Computed values

LDA predicts that Sr2Pt3GaSi4 in #21 has an average DOS within approximately ±0.4 eV of the Fermi level of 0.382 states/eV per atom. vdW-DF2 gives a neutral Cu-on-Ni antisite (site 2 of 2) in Ni2CuAl3 in P21/m (24-atom cell) an average DOS within approximately ±0.4 eV of the Fermi level of 0.265 states/eV per atom. HSE06 predicts that CsRu2As2 in #139 has an average DOS within approximately ±0.4 eV of the Fermi level of 0.556 states/eV per atom. PBEsol predicts that a Sn_Al center in NiZnAl4 in #70 (1 out of 16) has an average DOS within approximately ±0.4 eV of the Fermi level of 0.290 states/eV per atom. HISS predicts that a Ge_Al center (next to 6 Al and 6 Ti) in HfGa2-type TiAl2 (1 out of 16) has an average DOS within approximately ±0.4 eV of the Fermi level of 0.324 states/eV per atom. r2SCAN predicts that a neutral V_C center (next to 2 C) in GeSi8C3 in #25 (cell size N_atoms = 48) has an average DOS within approximately ±0.4 eV of the Fermi level of 0.242 states/eV per atom. HSE06 predicts that a Na_Al center (6-fold site) in Pt2Al3 in #164 (1 out of 18) has an average DOS within approximately ±0.4 eV of the Fermi level of 0.175 states/eV per atom. HSE06 predicts that a neutral Ti_Rh center (next to 4 Mg, 6 Rh and 4 Ti) in MgTi2Rh3 in #123 (cell size N_atoms = 24) has an average DOS within approximately ±0.4 eV of the Fermi level of 0.494 states/eV per atom.